cubic NbRhSn (space group F-43m)
functional: r2SCAN
Nb–Rh nearest-neighbor distance: 2.67 Å
Rh–Sn nearest-neighbor distance: 2.67 Å